DFT results

* α-NaFeO2-type HfSrN2: r2SCAN+rVV10 rigidity modulus 126 GPa, Young's modulus (Y) 304 GPa
* Ti3NiBi2Pb2O12 (P1, #1): r2SCAN+U rigidity modulus 34 GPa, Young's modulus (Y) 88 GPa
* MoMg3N4 (Pmn2_1, #31): r2SCAN meta-GGA rigidity modulus 60 GPa, Young's modulus (Y) 155 GPa
* CrLuO4 (I4_1/a, #88): r2SCAN+U rigidity modulus 65 GPa, Young's modulus (Y) 173 GPa